LaLuCu2O6 in R32, at 12 GPa; PBEsol+DMFT; largest long-lived d-shell local moment in the paramagnetic state: 0.094 Bohr magnetons; maximum instantaneous local moment of a d shell: 0.946 Bohr magnetons; mass enhancement m*/m: 1.300
trigonal Nb3SnSe6Te2 in P3m1, at 4.5 GPa; PBEsol+DMFT; largest long-lived d-shell local moment in the paramagnetic state: 0.212 Bohr magnetons; maximum instantaneous local moment of a d shell: 1.744 Bohr magnetons; mass enhancement m*/m: 1.107
orthorhombic FeLuSi in Pnma; PBEsol+DMFT; largest long-lived d-shell local moment in the paramagnetic state: 0.439 Bohr magnetons; maximum instantaneous local moment of a d shell: 1.776 Bohr magnetons; mass enhancement m*/m: 1.407
orthorhombic PdCo3Mn in Imm2; PBEsol+DMFT; largest long-lived d-shell local moment in the paramagnetic state: 1.827 Bohr magnetons; maximum instantaneous local moment of a d shell: 2.680 Bohr magnetons; mass enhancement m*/m: 2.439